[r2SCAN+D3(BJ)] HfPt2S3Se3 [Cm]: formation enthalpy = -0.8 eV/atom
[mBEEF] HgBa₂O₂Br₂ [C2/m, #12]: V/N = 28 Å^3/atom
[MACE-MPA-0 (machine-learned potential)] VNbTa₄N₆ [P-6, #174]: elastic constant C44 = 80.42 GPa, Poisson's ratio from the Hill-averaged bulk and shear moduli = 0.344, aggregate compressional wave velocity V_P = 5.449 km s⁻¹, shear sound speed (polycrystalline) = 2.661 km s⁻¹, θ_D from the mean sound velocity = 400.8 K
[MACE-MPA-0 (machine-learned potential)] IrMo₂Si₃ [P4/mmm, #123]: minimum optical phonon frequency ω_min at the Γ point (imaginary modes negative) = -56.38 cm-1
[HSE06] ordered Ge₀.₅Si₂.₅N₄ [F-43m, #216], uniaxial strain ε = -1.6% along [111]: computed band gap = 4.6 eV
[PBEsol] Mg2PbGeN4 [Pmn21], on the lattice of Mg2SnGeN4 (remark: without LO-TO splitting): highest phonon wavenumber at q = 0 (without LO–TO splitting) = 730 cm-1
[PBEsol] BaAg2Br8 [I422], +2% uniaxial strain along [110]: lattice constant a = 7.678 Å, lattice parameter c = 11.73 Å, mass density = 4.768 g cm⁻³, average nearest-neighbor distance ⟨d_NN⟩ = 2.582 Å, shortest bond length from Ag to its first coordination sphere = 2.511 Å, distance from silver to the furthest atom in its first coordination sphere = 2.525 Å
[SG4] Li₂GeSe₃ [Imm2, #44] (remark: without LO-TO splitting): highest phonon wavenumber at q = 0 (without LO–TO splitting) = 362 cm-1